Q: What does transition-state theory on rev-vdW-DF2//r2SCAN+rVV10 give for the reaction N-H* + MoOF4 → N-MoOF3* + HF at a full inhibitor layer of acetylacetone (enol) (bound by Hacac + NH2* → C5H7O2* + NH3; 3.4 per nm²) on amorphous Si3N4, surface groups: 4.3 NH2/nm² + 4.3 NH/nm² (1.16 nm² cell, gas at 10 Pa) (remark: not checked against measurements; from a constrained structure, not a true saddle; its edge-sharing tetrahedra may be unusually reactive; one patch of a glass that a learned potential made; the slab has a lower form; with estimated vibrations)?
A: The Arrhenius activation energy of the reaction from the adsorbed state (400 °C) is 1.95 eV, the log10 of the rate constant of the reaction from the adsorbed state in s⁻¹ (400 °C) is -1.4, the log10 of the reverse rate constant in s⁻¹ (400 °C) is 11.3 and the log10 of the reaction probability per collision (400 °C) is -9.7.

Q: What does LAK on r2SCAN geometries give for an O atom (bonded to 2 In, 1 Ga and 1 Zn; 3.93 Å from the defect) at interstitial H (charge -1; as H on metal; nearest metals In at 1.8 Å, In at 2.2 Å, Ga at 2.9 Å, In at 3.0 Å and Zn at 3.7 Å) in amorphous In-Ga-Zn oxide (In:Ga:Zn = 3:1:1) (remark: such values missed their lab check; a learned potential made the glass; usually not the lowest form at this charge; includes a lasting rearrangement of the glass)?
A: The quadrupole coupling C_Q of ¹⁷O is -1.95 MHz.

Q: What does harmonic transition-state theory on r2SCAN+rVV10//rev-vdW-DF2 give for MoO2(NH3)Br2* decomposition to MoO2(NH2)Br2* + H* over Mo/N-terminated β-Mo2N(001) (remark: the same calculation in rev-vdW-DF2 missed its lab check on barriers; a much lower path may exist)?
A: The log10 of the forward rate constant in s⁻¹ (200 °C) is -8.1, the log10 of the forward rate constant in s⁻¹ (300 °C) is -4.5, the log10 of the forward rate constant in s⁻¹ (400 °C) is -1.9 and the log10 of the backward rate constant in s⁻¹ (300 °C, per site at unit coverages) is -3.2.

Task: estimate the RPBE on r2SCAN geometries result for Ti solute in nickel monosilicide (NiSi) [Pnma] (rich limits set by the pure elements or spontaneous vacancies, ignoring other compounds) (remark: the same calculation in r2SCAN missed its lab check; this route is in doubt).
Answer: equilibrium activation energy of diffusion by Ni vacancies, from its most stable site (Ni-rich) 5.18 eV and equilibrium activation energy of diffusion by Ni vacancies, from its most stable site (Si-rich) 2.70 eV

Task: estimate the ωB97M-V//r2SCAN+rVV10 result for the reaction BH3(g) → BH2* + H* (dissociative adsorption) at the two atoms of one dimer (bare Ge and bare Ge) on otherwise H-covered Si(001)-2×1 (2.36 nm² cell) (remark: not checked against measurements).
Answer: adsorption energy before reaction (negative if bound) -1.54 eV and reaction energy (from the separated reactants to the product) -1.72 eV

Q: What does rev-vdW-DF2 give for the reaction CHCHCHCO* → CHCHCH* + CO* on Rh(211) (remark: this method missed its lab check)?
A: The activation barrier from the adsorbed reactant is 0.58 eV.

Task: estimate the rev-vdW-DF2//r2SCAN+rVV10 result for the reaction O-H* + O-Hf(C5H5)(NMe2)2* → (O)2Hf(C5H5)(NMe2)* + HNMe2 (later ligand exchange; following O-H* + HfCp(NMe2)3 → O-Hf(C5H5)(NMe2)2* + HNMe2; the grafted Hf is bonded to two O and one OH of the surface) on hydroxylated m-ZrO2(001) (7.5 bridging OH nm⁻²) (1.07 nm² cell) (remark: r2SCAN+rVV10 missed its lab check on barriers).
Answer: activation barrier 0.35 eV, reverse barrier (from the adsorbed products) 0.43 eV and overall barrier (largest rise from any state to a later one, desorption included) 0.79 eV

Task: estimate the HSE06-D3(BJ)//r2SCAN+rVV10 result for the etch step (*CH2)SiF2(CH3) + H2O(g) → *CH3 + SiF2(CH3)(OH)(g) (H2O breaking the last Si-C back bond) on α-cristobalite SiO2(101) with 4.9 single silanols per nm² (1.63 nm² cell) (remark: not checked against measurements).
Answer: adsorption energy before reaction (negative if bound) -0.71 eV, reaction energy (from the separated reactants to the separated products) -0.57 eV, reaction energy (from the separated reactants to the separated products, at the best site found) -0.63 eV, reaction energy (from the separated reactants to the adsorbed products, before desorption) -1.03 eV and desorption energy of the gaseous product 0.46 eV

Task: estimate the r2SCAN ΔSCF on r2SCAN+rVV10 geometries result for a Hf atom (in C13H17HfO; bonded to O and 6 C, and to 3 O of the surface) of the adsorbed product of the step O-H* + Hf(MeCp)2Me(OMe) → O-Hf(MeCp)2(OMe)* + CH4 on hydroxylated α-Al2O3(0001) (15.3 bridging OH/nm²) (coverage 0.73 per nm²) (remark: not checked against measurements; the product may have lower forms; less sure for a transition metal in a compound).
Answer: core-level Hf 4f7/2 binding-energy shift (relative to Hf bonded to O and 11 C in gaseous Hf(MeCp)2Me(OMe)) -0.77 eV, initial-state part of the Hf 4f7/2 shift (relative to Hf bonded to O and 11 C in gaseous Hf(MeCp)2Me(OMe)) 0.01 eV and final-state (screening) part of the Hf 4f7/2 shift (relative to Hf bonded to O and 11 C in gaseous Hf(MeCp)2Me(OMe)) -0.78 eV

Task: estimate the PBEsol ΔSCF on r2SCAN+rVV10 geometries result for a Si atom (in SiH2; bonded to 2 H, and to 2 O of the surface) of reacted SiH2I2 (split into SiH2 (on O) and 2 × I (on Mo)) on Mo(110), with half a layer of O in threefold hollows (2×1) (coverage 0.89 per nm²) (remark: not checked against measurements; other products may be lower).
Answer: core-level Si 2p3/2 binding-energy shift (relative to Si bonded to 2 H and 2 I in gaseous SiH2I2, after adding the adsorbate-free surface's work function) -1.08 eV

Task: estimate the scalar-relativistic ωB97M-V result for the isolated neutral Kr–Ir diatomic system (lowest electronic state found, spin-unrestricted) (remark: unlike r2SCAN's).
Answer: net number of unpaired spins (0.35 Å apart) 1 and net number of unpaired spins (2.4 Å apart) 1

Q: What does PBEsol on r2SCAN geometries give for 1/2[1-11](110) slip in vanadium (V) [Im-3m] (under 3% compressive strain along the plane's normal, counting the work against that constant stress) (remark: not checked against measurements)?
A: The unstable stacking fault energy (relaxed only along the normal) is 840 mJ/m².